DFT results

polar o-Hf₀.₇₅Zr₀.₂₅O₂ with 6.25% of the cations replaced by Ga and 1.56% of the O sites left vacant as compensation, unstressed, disorder represented by a single Hf₂₃Zr₇Ga₂O₆₃ quasirandom cell
functional: DFT (r2SCAN)
remark: not checked against measurements
lattice constant a: 5.257 angstrom
b-axis lattice parameter: 5.027 angstrom
c-axis lattice parameter: 5.064 angstrom

gas-phase reaction [In(NMe2)]2 → 2 In(NMe2)
functional: ωB97M-V//PBE0-D3(BJ)
remark: not checked against measurements
enthalpy of dissociation at 298 K: 115.6 kJ mol⁻¹
reaction Gibbs energy, Δ_rG, at T = 298 K and p = 1 bar: 65 kJ mol⁻¹
reaction Gibbs energy, Δ_rG, at T = 500 K and p = 1 bar: 29 kJ mol⁻¹
reaction Gibbs energy, Δ_rG, at T = 700 K and p = 1 bar: -7 kJ mol⁻¹